Computed values

Calculations on the reaction F* + MoCl5 → Cl* + MoFCl4 on amorphous SiO2 surface with 4.1 F atoms per nm² (1.45 nm² surface unit cell) with HSE06-D3(BJ)//r²SCAN+rVV10 (remark: r2SCAN+rVV10 missed its lab check on barriers; one patch of a glass that a learned potential made; the slab has a lower form) yield an activation barrier from the adsorbed state of 1.34 eV and an apparent activation energy relative to the separated reactants of 0.45 eV.
With RPBE//rev-vdW-DF2, we obtain for the BH3 adsorbate on Ru(0001) precovered with acetylacetonate (acac) at an areal density of 2.5 nm⁻² (1.59 nm² cell, acac: acetylacetonate) (remark: the same calculation in rev-vdW-DF2 missed its lab check on clean surfaces) an adsorption energy (negative values indicate binding) of -1.97 eV.
With r²SCAN-D4/SMD//B3LYP-D4, we obtain for H2PO4⁻-promoted Si–O bond hydrolysis of the SiO2 cluster model Si(OSiH3)F2-OSiH3 in water (with 3 extra explicit water molecules and 1 M etchant, via an associative route) (remark: this method missed its lab check) a ΔG‡(25 °C, largest rise from reactants or any earlier minimum) of 41.6 kJ/mol and a base-10 logarithm of the per-bond Eyring rate in s⁻¹ at 25 °C and an etchant concentration of 1 mol L⁻¹ of 5.5.
Calculations on the gas-phase ion-pair dissociation e⁻ + BClBr2 → BBr2⁺ + Cl⁻ + e⁻ with CCSD(T)//ωB97X-D3(BJ) (remark: not checked against measurements) yield a thermodynamic threshold (T = 0 K) of 8.58 eV.
Calculations on carbon in an interstitial position (C_i) in ruthenium monoaluminide (Pm-3m) with RPBE (remark: not checked against measurements) yield a relative formation energy of C (most stable site = 0) under extreme Ru-rich conditions, at which a native defect forms at no energy cost of 0.00 eV, a relative formation energy of C (most stable site = 0) under extreme Al-rich conditions, at which a native defect forms at no energy cost of 0.00 eV and a relative formation energy of C (most stable site = 0) at chemical potentials midway between the two limits of 0.00 eV.
With HISS, we obtain for a threefold-coordinated N with a dangling bond (bonded to three Ga) near Si3N4/GaN interfaces on polar GaN faces (0.8 Å into the GaN from interface 2, the N face, (000-1), of GaN against Si3N4, total charge +1, reaction: N-H + H on an anion → bare N + H2) (remark: one path at one site in one model; a doubtful saddle; no saddle lies above both ends; a lower spin state wasn't relaxed; not checked against measurements) an E_TS relative to isolated DB⁰ + H2(g) + h⁺ at the GaN VBM of -0.57 eV.
With CCSD(T)//ωB97X-D3(BJ), we obtain for the gas-phase ion-pair formation e⁻ + SnMe2Cl2 → SnMeCl2⁻ + CH3⁺ + e⁻ (remark: not checked against measurements) a thermodynamic threshold (T = 0 K) of 9.59 eV.
With LAK ΔSCF on r²SCAN geometries, we obtain for a Ga atom (neighbours O at 1.81, 1.82, 1.85 and 1.91 Å; nearest metal Ga at 3.17 Å; 2.41 Å from the defect) at interstitial H (charge +1; as a hydroxyl; nearest metals Ga at 2.3 Å, Ga at 2.4 Å, Ga at 2.5 Å, In at 3.1 Å and In at 3.2 Å) in amorphous In-Ga oxide (In:Ga = 1:5) (remark: not checked against measurements; a learned potential made the glass; without the cell's charged background, about 0.2 eV higher per unit of positive charge) a ΔBE(Ga 2p) relative to the Ga mean in the defect-free film of -0.04 eV.
With ωB97M-V//ωB97X-D3(BJ), we obtain for gaseous IrCl3(OH) (name: trichloro(hydroxo)iridium) (remark: not checked against measurements) an adiabatic ionization potential of 9.41 eV, a vertical electron affinity (VEA) of 4.26 eV, an adiabatic electron affinity EA_ad of 4.46 eV and an anion vertical detachment energy of 4.63 eV.
Calculations on Cu3Sn (P6_3/mmc) with PBEsol + Boltzmann transport (remark: the same calculation in r2SCAN missed its lab check) yield an a-axis phonon-limited resistivity at 373 K of 9.33 μΩ cm, an electron-phonon resistivity at 373 K along [001] of 7.82 μΩ cm and a direction-averaged phonon-limited resistivity at 373 K of 8.77 μΩ cm.
Calculations on Rh(110) with one top-layer Rh atom replaced by Ge with rev-vdW-DF2 yield a Δz of Ge from the topmost clean-surface atoms (positive outward) of -0.01 Å, an off-site displacement of Ge of 0.01 Å, a shortest Ge–Rh distance of 2.61 Å, a q_Bader(Ge) of 0.34 e and a maximum host-atom displacement Δr_max of 0.04 Å.
With ωB97X-D3(BJ), we obtain for the reactant complex (RC) for the insertion reaction CuCl + SiCl2 → Cu(SiCl3) in the gas phase (multiplicity = 1) a distance between the Cu and Cl atoms whose bond is broken in the reaction of 2.10 Å, a MBO of the Cu–Cl bond that breaks in the reaction of 1.00, a Cu–Si separation for the bond created by the reaction of 2.17 Å, a Cu-Si Mayer bond order (bond formed by the reaction) of 1.02, a Si–Cl separation for the bond created by the reaction of 4.27 Å and a Si-Cl Mayer bond order (bond formed by the reaction) of 0.07.
Calculations on gaseous (CF3)2CCN with ωB97M-V//ωB97X-D3(BJ) (remark: not checked against measurements) yield an adiabatic electron affinity EA_ad of 3.64 eV.
Calculations on the aqueous half-reaction [Cu(H2PO4)(H2O)5]⁺ + e⁻ ⇌ [Cu(H2PO4)(H2O)3] + 2 H2O (ligand, in any protonation state: phosphate) with ωB97M-V/SMD//B3LYP-D4 with no outer waters and a literature proton hydration energy (remark: this method missed its lab check; the method's mean absolute error on like measurements is 0.49 V) yield an E°_red (vs. SHE) of 0.49 V.
With DFT-r2SCAN, we obtain for Co migration by the interstitial mechanism in wurtzite AlN (P63mc) (path: the lowest for long-range travel within one plane, charge +1) (remark: the supercell may bias an open shell's anisotropy; not checked against measurements) a biaxial strain sensitivity of the activation energy for migration, (001) plane, tension positive of 7 meV/%, a lower limit over orientations of the slope of hopping barrier versus tensile strain, uniaxial loading along [100] of -10 meV/% and an upper limit over orientations of the slope of hopping barrier versus tensile strain, uniaxial loading along [100] of 26 meV/%.
With r²SCAN ΔSCF on HSE06 geometries, we obtain for an Al atom (bonded to 3 O at 1.84 to 1.86 Å and 1 Zr at 3.18 Å; 1.6 Å from the defect's centre; 0.2 Å into the amorphous ZrO2 from the interface) at an O vacancy (charge 0; 1.7 Å into the amorphous ZrO2 from the interface) in a stack of amorphous ZrO2 on amorphous Al2O3 (remark: atoms' shifts narrowly missed their lab check; one small model of the interface; the frozen core made Al's shifts 12% off in test molecules) an Al 2p core-level shift (CLS) referenced to the same atom in the defect-free cell of -1.24 eV.
With rev-vdW-DF2, we obtain for CO-for-Te substitution in a suspended 2H-MoTe2 monolayer (remark: a lower bound, as the guest's own compounds aren't counted; not checked against measurements) an E_f(q=0) under Mo-rich conditions with graphite and O2 gas as the C and O references of -0.25 eV and an E_f(q=0) under Te-rich conditions with graphite and O2 gas as the C and O references of 0.01 eV.
Calculations on an O atom (bonded to C, and to Si of the surface) of intact adsorbed Mo(CO)6 on clean CoSi2(111) surface with Si–Co–Si trilayer termination (adsorbed at an areal density of 0.91/nm²) with r²SCAN ΔSCF on r²SCAN+rVV10 geometries (remark: its lab check passed, but had no case like this; at best metastable, as a reacted form is lower) yield an O 1s core-electron binding energy (CEBE) from E_F on a scale anchored to one measured line of 532.01 eV.
With DFT-r2SCAN, we obtain for a substitutional chromium impurity at the indium site (Cr_In) in IGZO (R3m) (remark: this charge state isn't settled) a shortest Cr–O bond length, q = 0 of 2.04 Å and a Cr off-site displacement, q = 0 of 0.02 Å.
With DFT-r2SCAN, we obtain for the Si adatom on Mo/Si-terminated A15 Mo3Si(100) (ideal cut, lowest-energy termination) (remark: not checked against measurements) a Vineyard attempt frequency (along the faster of two perpendicular surface axes) of 1.9 THz and a magnitude of the saddle's imaginary frequency (along the faster of two perpendicular surface axes) of 2.2 THz.
Calculations on substitutional Se on the S site in freestanding 1T-HfS2 monolayer with rev-vdW-DF2 (remark: such values missed their lab check) yield a transition level ε(+2/0) measured from the VBM of -0.63 eV, a transition level ε(+2/0) measured down from the CBM of 1.85 eV and an ε(+2/0) − E_vac of -7.14 eV.
With PBE0-D3(BJ)//ωB97X-D3(BJ), we obtain for the gas-phase ion-pair formation e⁻ + SiEt(NMe2)2 → Si(NMe2)2⁺ + C2H5⁻ + e⁻ (remark: not checked against measurements) a thermodynamic threshold (T = 0 K) of 9.39 eV.
With DFT-r2SCAN, we obtain for a substitutional zinc impurity at the gallium site (Zn_Ga) in corundum-type gallium sesquioxide (remark: the spin is unsure) a number of unpaired electrons in the +1 charge state of 2, a number of unpaired electrons in the 0 charge state of 1, a number of unpaired electrons in the -1 charge state of 0.0 and a Zn site-projected magnetic moment inside the PAW augmentation sphere, defect charge +1 of 0.20 Bohr magnetons.
With r²SCAN molecular dynamics, we obtain for the recoil ejection of Br from the surface of Br/Cu(111) at a coverage of 6.1 atoms/nm² (outermost Br atom with 3 Br-Cu bonds to the surface, recoil along the outward surface normal, 0.66 nm² cell, 0 K) (remark: this method missed its lab check on differences between elements' cohesive energies) a critical recoil energy of 3.46 eV and an E_th(recoil)/E_removal(frozen atoms) of 1.06.
Calculations on Pca21-phase ZrO2 containing Ge on 12.5% of the cation sites, the dopants grouped on adjacent sites (unstressed Zr28Ge4O64 supercell, single-domain, long axis labelled 1, positive 3 along the polarization relative to the fluorite parent phase) with DFT-PBEsol (remark: not checked against measurements) yield a stiffness matrix element C44 of 77 GPa, a stiffness matrix element C55 of 46 GPa and a stiffness matrix element C66 of 96 GPa.
Calculations on the gas-phase ion-pair formation e⁻ + GaCl2(NC4H8) → GaCl(NC4H8)⁺ + Cl⁻ + e⁻ (ligand: pyrrolidino) with B2GP-PLYP-D3(BJ)//ωB97X-D3(BJ) (remark: not checked against measurements) yield a thermodynamic threshold (T = 0 K) of 7.80 eV.
With r²SCAN on r²SCAN+rVV10 geometries, we obtain for a suspended 5-cation-layer-thick membrane cut parallel to the (110) plane of polar orthorhombic HfO2 (Pmn2_1) (orientation given for a 3.4 × 5.1 × 3.8 Å bulk cell, each surface carrying 2 adsorbed H2O per 47 Å²) (remark: the same calculation in r2SCAN+rVV10 missed its lab check) a specific surface energy (mean of both faces, relative to the crystal and free H2O at 0 K) of 0.4 J/m² and a ΔE per adsorbed H2O with respect to the clean film (negative when adsorption is favored) of -1.486 eV.
Calculations on CH3CC adsorbate on Mo5Si3(110), Si-terminated with optB88-vdW//rev-vdW-DF2 (remark: the same calculation in rev-vdW-DF2 missed its lab check) yield a formation energy relative to CH4(g) and H2(g) of 3.03 eV.
With scalar-relativistic LDA, we obtain for an isolated system of one neutral hydrogen atom and one neutral nickel atom (head-on approach along the lowest potential curve found, at the stated c.m. energy) (remark: not checked against measurements) a closest-approach distance at 1000 eV of 0.1565 Å and a closest-approach distance at 3000 eV of 0.0781 Å.
Calculations on a substitutional chromium impurity at the zirconium site (Cr_Zr) in ordered Hf0.5Zr0.5O2 (P-1) (alloy with ordered site occupancies) with DFT-HSE06 yield a shortest Cr–O bond length, q = +2 of 1.62 Å, a Cr off-site displacement, q = +2 of 0.25 Å, a shortest Cr–O bond length, q = +1 of 1.62 Å, a Cr off-site displacement, q = +1 of 0.28 Å, a shortest Cr–O bond length, q = 0 of 1.80 Å and a Cr off-site displacement, q = 0 of 0.28 Å.
Calculations on an isolated pair of neutral As and Xe atoms (lowest electronic state found, relative to the separate atoms) with scalar-relativistic LDA (remark: not checked against measurements) yield an interatomic potential energy U(r) at r = 1.3 Å of 65.80 eV, an interatomic potential energy U(r) at r = 1.4 Å of 45.26 eV, an interatomic potential energy U(r) at r = 1.5 Å of 31.01 eV, an interatomic potential energy U(r) at r = 1.6 Å of 21.14 eV, an interatomic potential energy U(r) at r = 1.8 Å of 9.646 eV and an interatomic potential energy U(r) at r = 2 Å of 4.318 eV.
With non-spin-polarized r²SCAN+rVV10//rev-vdW-DF2, we obtain for the decomposition of surface-bound SiHCH3 to surface-bound SiCH3 and hydrogen adatom on Mo(110) (remark: the same calculation in rev-vdW-DF2 missed its lab check; these minima needn't be the lowest) a forward activation energy from the local minimum immediately preceding the transition state of 0.146 eV and a reverse barrier from the local minimum just after the transition state of 0.479 eV.